monoclinic zirconium dioxide [P2₁/c], yttrium-fluorine pair (Y_{Zr}–F_{O}), charge +1, spin 1/2, on the O site with 3 Zr at a mean 2.09 Å, about C1 symmetry, nucleus: O with 3 Zr at 2.07 to 2.18 Å, 2.59 Å from the atom with the most spin; PBEsol on HSE06 geometries; Fermi contact hyperfine coupling a_iso of ¹⁷O: -12.3 MHz; ¹⁷O anisotropic hfi parameter (A∥ − a)/2: -23.0 MHz; ¹⁷O nuclear quadrupole coupling e²Qq/h: -2.30 MHz; atomic spin population (Voronoi partitioning): 0.151 electrons
baddeleyite-type hafnia, copper-scandium pair (Cuᵢ–Sc_{Hf}), charge +1, spin 1/2, about C1 symmetry, nucleus: O with 1 Cu at 1.93 Å and 3 Hf at 2.15 to 2.21 Å, 1.93 Å from the atom with the most spin; PBEsol on HSE06 geometries; Fermi contact hyperfine coupling a_iso of ¹⁷O: -35.4 MHz; ¹⁷O anisotropic hfi parameter (A∥ − a)/2: -18.1 MHz; ¹⁷O nuclear quadrupole coupling e²Qq/h: -3.54 MHz; atomic spin population (Voronoi partitioning): 0.108 electrons
alpha-aluminum oxide, hydrogen-zirconium pair (Hᵢ–Zr_{Al}), charge -1, spin 1/2, about C1 symmetry, nucleus: O with 3 Al at 1.82 to 1.92 Å and 1 Zr at 2.07 Å, 2.07 Å from the atom with the most spin; DD-PBE0 on HSE06 geometries; Fermi contact hyperfine coupling a_iso of ¹⁷O: 0.36 MHz; ¹⁷O anisotropic hfi parameter (A∥ − a)/2: -4.66 MHz; ¹⁷O nuclear quadrupole coupling e²Qq/h: 2.73 MHz; atomic spin population (Voronoi partitioning): 0.044 electrons